| Formula | Space group | System | Theory | Strain normal to the (0001) plane [%] |
|---|---|---|---|---|
| Ge$_2$As$_2$Te$_5$ | P$\bar{3}$m1 | (0001) in-plane biaxial strain of +1.6% | rev-vdW-DF2 | -1.749 |